r²SCAN+rVV10 with HSE06 band edges run on rhombohedral AlF3 (0001)/rhombohedral Al2O3 (0001) stack, lattice match 2 finished: valence offset (film less substrate) = -4.72 eV, conduction offset (film less substrate) = -2.17 eV
r²SCAN+rVV10 run on film of fluorite-type NiSi2 (110) on orthorhombic Ag2O3 (010) (remark: this method failed a lab check: work of separation) finished: work of separation = 6.78 J/m²